First-principles data

As<sub>2</sub>Se<sub>3</sub>, neutral selenium vacancy (site 1 of 2) in a sheet, 30-atom supercell by GGA-PBE → computed max. energy gap near E<sub>F</sub> 1.484 eV, computed HOMO-LUMO gap 1.484 eV
ordered In<sub>0.25</sub>Ga<sub>0.75</sub>Te<sub>0.5</sub>Se<sub>0.5</sub> [No. 156], neutral gallium antisite on the indium site, 32-atom supercell by HSE06@PBE → computed max. energy gap near E<sub>F</sub> 0.538 eV, computed HOMO-LUMO gap 0.538 eV
ordered Ga<sub>0.5</sub>Sc<sub>0.5</sub>N [No. 115] by HSEsol → computed max. energy gap near E<sub>F</sub> 2.937 eV, computed HOMO-LUMO gap 2.937 eV
CdMgPI [No. 156], with -1% equibiaxial strain parallel to (0001) in the ordered crystal's frame by HSE03 → computed max. energy gap near E<sub>F</sub> 0.910 eV, computed HOMO-LUMO gap 0.910 eV